DFT results

Crystal & Case & Theory & Remark & Effective correlation energy U_eff at charge state +1 [eV] & Effective correlation energy U_eff at charge state 0 [eV] & Effective correlation energy U_eff at charge state -1 [eV] \\
\hline
a C vacancy near the interface of SiO2 on the polar faces of 4H-SiC (model 3) & 5.8 Å into the 4H-SiC from interface 2, the C face, (000-1), of 4H-SiC against SiO2, at a site bonded to 4 Si & r2SCAN & one site in one model; the same calculation in HSE06 missed its lab check & 0.24 & 1.02 & 0.02 \\